DFT results

- Zr2AuZn [Pmmn]: DFT-r2SCAN largest atomic moment 0.51 μB, magnetisation 0.26 T, size of the spin polarisation at Fermi level 22 %, lead of parallel spins over the best other order 6.5 meV per magnetic atom
- CrOCl (chromium(III) oxychloride) [Pmmn]: r2SCAN+rVV10 (remark: the magnetic order is undecided) largest atomic moment 2.44 μB, magnetisation 0.74 T, lead of parallel spins over the best other order 0.0 meV per magnetic atom
- VCl3·6H2O [P21/c]: r2SCAN+rVV10 (remark: the magnetic order is undecided) largest atomic moment 1.53 μB, magnetisation 0.10 T, lead of parallel spins over the best other order 0.0 meV per magnetic atom
- Ag$_{24}$CoSb$_7$O$_{32}$ [P1]: DFT-r2SCAN (remark: the magnetic order is undecided) largest atomic moment 0.84 μB, magnetisation 0.03 T, lead of parallel spins over the best other order 1 meV per magnetic atom
- MnSI [Pmmn]: r2SCAN+rVV10 largest atomic moment 3.85 μB, magnetisation 0.59 T, size of the spin polarisation at Fermi level 100 %, lead of parallel spins over the best other order 12 meV per magnetic atom
- CePtSi [I4$_1$md]: DFT-r2SCAN (remark: the magnetic order is undecided) largest atomic moment 0.86 μB, magnetisation 0.00 T, size of the spin polarisation at Fermi level 0.00 %, lead of parallel spins over the best other order -1 meV per magnetic atom
- YHf$_2$In$_4$ [I4/mmm]: r2SCAN+rVV10 (remark: the magnetic order is undecided) largest atomic moment 0.30 μB, magnetisation 0.03 T, size of the spin polarisation at Fermi level 11 %, lead of parallel spins over the best other order 1 meV per magnetic atom
- Hf$_3$Cu$_4$ [I4/mmm]: DFT-r2SCAN (remark: the magnetic order is undecided) largest atomic moment 0.13 μB, magnetisation 0.03 T, size of the spin polarisation at Fermi level 2 %